Computed values

[DFT (r2SCAN)] CoAgNi4Ga2 (I4/mmm): density = 9.263 g/cm³, mean distance to the nearest neighbour = 2.550 Å, lattice constant a = 5.287 Å, lattice constant c = 6.939 Å, mean distance from Co to its 12 nearest neighbours = 2.581 Å, mean distance from Ag to its 12 nearest neighbours = 2.581 Å
[hybrid DFT (HSE06)] ZnIn3BiTe4 (P1): density = 5.848 g/cm³, mean distance to the nearest neighbour = 2.749 Å, lattice constant a = 6.352 Å, lattice constant b = 7.764 Å, lattice constant c = 7.779 Å, mean distance from the Bi site to its 4 nearest neighbours = 2.846 Å
[DFT (r2SCAN)] LuAl2Ga2N5 (R3m): density = 6.094 g/cm³, mean distance to the nearest neighbour = 1.940 Å, lattice constant a = 3.216 Å, lattice constant c = 40.01 Å, mean distance from the Lu site to its 4 nearest neighbours = 2.126 Å
[DFT (r2SCAN)] Pb2Zn5S5Te2 (R3m): density = 5.295 g/cm³, mean distance to the nearest neighbour = 2.476 Å, lattice constant a = 4.042 Å, lattice constant c = 76.93 Å, mean distance from the Pb site to its 4 nearest neighbours = 2.855 Å